DFT results

GGA-PBEsol predicts that S randomly substituted for Al in intermetallic NiAl (#221) (6.1 defects per 100 lattice sites, i.e. 12% of the Al sublattice) (remark: many defects may have changed form on relaxing; not fully relaxed) has an electronic density of states at the Fermi energy, N(E_F) of 0.39 states/(eV atom).

r2SCAN on PBEsol geometries predicts that randomly placed W atoms on Ti sites in TiN (Fm-3m) (2.9 per 100 lattice sites, or 6% of the Ti sites) has an electronic density of states at the Fermi energy, N(E_F) of 0.39 states/(eV atom).